DFT results

Crystal, Symmetry, Functional, Shear modulus (Hill average) [GPa], Young's modulus (Hill average) [GPa], Elastic constant C11 [GPa], Elastic constant C12 [GPa], Elastic constant C13 [GPa], Elastic constant C33 [GPa]
trigonal Pb3SSe2, #164, PET-MAD-S 1.6 (machine-learned potential), 23.85, 61.80, 81.08, 29.15, 41.01, 68.25